formula, case, theory, remark, result
amorphous AlOF, "ligand transfer F* + Zn(CH3)2 → CH3* + ZnF(CH3), which hands CH3 to a top Al atom (originally bonded to 4 F and 2 O), 1.39 nm² cell", HSE06-D3(BJ)//r²SCAN+rVV10, r2SCAN+rVV10 missed its lab check on barriers; a higher saddle may lie on the way; a lower path may exist; one site of one small amorphous model; the barrier may be largely the molecule's release from another site; the starting site has a lower form, "Ea from the adsorbed state 1.15 eV; energy of the transition state relative to the isolated reactants 0.42 eV; barrier for the reverse step, starting from the adsorbed products 1.04 eV"
"OH-terminated α-cristobalite SiO2(101), 4.9 single SiOH/nm²", "reaction O-SiMe3* + Ta(NMe2)5 → O-Ta(NMe2)4* + SiMe3(NMe2) (inhibitor's displacement; following O-H* + SiMe3(NMe2) → O-SiMe3* + HNMe2; the grafted Si is bonded to one O of the surface), 1.63 nm² supercell", HSE06-D3(BJ)//r²SCAN+rVV10, not checked against measurements; a lower path may exist; the saddle covers only part of the step, Ea from the adsorbed state 3.02 eV; apparent activation energy (TS relative to the separated reactants) 1.96 eV; ΔE‡_rev (adsorbed products) 2.75 eV; overall energy barrier including desorption (largest rise from any state to a later one) 3.02 eV
otherwise clean AlAs(110), "reaction AsH3(g) + Cl* → AsH2* + HCl(g) (exchange with a surface group; the molecule's H atom bonds to the surface group's Cl atom, and the rest of the molecule stays on the surface) at a surface Al atom, a neighbouring As bears H, 1.36 nm² cell", RPBE//r²SCAN+rVV10, not checked against measurements; the barrier may be largely the molecule's release from another site; the saddle may be that of another motion, activation energy Ea measured from the adsorbed state 1.68 eV; ΔE‡ relative to separated reactants 1.30 eV; ΔE‡_rev (adsorbed products → TS) 0.05 eV; overall energy barrier including desorption (largest rise from any state to a subsequent one) 1.70 eV
hydroxylated β-Ga2O3(010) with 5.8 terminal and 5.8 bridging OH/nm², "reaction O-SnMe(NMe2)2* + H2O → O-SnMe(NMe2)(OH)* + HNMe2 (co-reactant's ligand exchange; following O-H* + SnMe(NMe2)3 → O-SnMe(NMe2)2* + HNMe2; the grafted Sn is bonded to one O and one OH of the surface), 1.37 nm² supercell", r²SCAN+rVV10, this method missed its lab check on barriers; a higher saddle may lie on the way; the barrier may be largely the molecule's release from another site, Ea from the adsorbed state 0.86 eV; apparent activation energy (TS relative to the separated reactants) -0.02 eV; ΔE‡_rev (adsorbed products) 0.69 eV